orthorhombic SnAuCo2 in Pmmm, neutral tin on the gold site, biaxial ε∥ = +1% on (100) ≡ {110}_tet, 32 atoms/cell
functional: PBEsol
density of states within about 0.4 eV of the Fermi energy: 1.058 states/eV per atom
spin polarization near EF: -32.29 %
net spin magnetization integrated over the cell: 6.51 μ_B
largest local spin magnetic moment μ_spin: 0.539 μ_B

tetragonal Pt8Rh in I4/mmm
functional: r2SCAN
density of states within about 0.4 eV of the Fermi energy: 1.527 states/eV per atom

cubic Mn4TaTi in F-43m, vanadium dopant on a manganese site, site fraction 1/16
functional: r2SCAN
remark: doubtful: the cells may be in different spin or electronic states, so their differences needn't come from the stated change
density of states within about 0.4 eV of the Fermi energy: 0.794 states/eV per atom
spin polarization near EF: 2.58 %
net spin magnetization integrated over the cell: 15.86 μ_B
largest local spin magnetic moment μ_spin: 2.530 μ_B

W2Rh3Zn in P4/mmm, neutral Zn vacancy, 24-atom cell
functional: HSE06
density of states within about 0.4 eV of the Fermi energy: 0.541 states/eV per atom